DFT results

Task: estimate the PBEsol result for cubic perovskite PbSnO3 (at 9 GPa).
Answer: a-axis lattice constant 4.009 angstrom, density 9.636 g/cc, average distance from each atom to its closest neighbor 2.171 angstrom, distance from tin to the closest atom in its first coordination shell 2.005 angstrom, maximum first-shell Sn–neighbour separation r_max 2.005 angstrom and relative change in volume ΔV/V_0 -4.793 %
As measured, PbSnO3 (phase not stated) at ambient pressure has a density of 8.1 g/cm³.

Task: estimate the WC result for δ′-NbN.
Answer: density of electronic states g(E) within roughly 0.2 eV on either side of the Fermi level 0.199 states/eV per atom and mean Fermi speed 4.743 10⁵ m/s